First-principles data

Compound  Theory  Remark  Reaction energy without zero-point or thermal corrections [eV]  Gibbs reaction energy at 200 °C, all gases at 1 bar each [eV]  Gibbs reaction energy at 300 °C, all gases at 1 bar each [eV]  Gibbs reaction energy at 400 °C, all gases at 1 bar each [eV]
reaction Ru(C2H5)Cp(CO)2(g) + 7 HCOOH(g) → Ru(s) + 16 CO(g) + 12 H2(g)  optB88-vdW//rev-vdW-DF2  this method missed its lab check, putting depositions too far uphill  17.82  1.43  -1.33  -4.09
reaction MoCp(CO)2(NO)(g) + 5/2 CH3OH(g) → Mo(s) + CpH(g) + 9/2 HCHO(g) + NO(g)  rev-vdW-DF2  this method missed its lab check, putting depositions too far uphill  6.02  3.48  3.05  2.62
reaction RhH(PF3)4(g) + 23/2 CH3CH(CH3)OH(g) → Rh(s) + 23/2 CH3C(CH3)O(g) + 4 PH3(g) + 12 HF(g)  r2SCAN+rVV10//rev-vdW-DF2  this method missed its lab check, putting depositions too far uphill  18.22  4.58  2.17  -0.25
the reaction IrCp(CO)2(g) + 1/2 HCHO(g) → Ir(s) + CpH(g) + 5/2 CO(g)  rev-vdW-DF2  this method missed its lab check, putting depositions too far uphill  1.38  -0.13  -0.42  -0.70